We ran HSE06 hybrid DFT on a RbPS3(110) slab (space group Immm) (10.7 Å film) and found that its E_vac − E_VBM is 5.9 eV.

When the (110) face of YAgCuIn intermetallic (space group F-43m) (9.5 Å film) is calculated with DFT-LDA, the near-Fermi-level density of states (DOS, window half-width ≈ 0.2 eV) is 0.605 states/eV per atom.

We ran LAK on a 2D sheet of CdAt2 (space group R-3m) (4 layers) and found that its electron affinity is 4.0 eV.

We ran GGA-PBEsol on the (110) face of CaY2Cu intermetallic (space group P4/mmm) (12.4 Å film) and found that its near-Fermi-level density of states (DOS, window half-width ≈ 0.2 eV) is 1.146 states/eV per atom.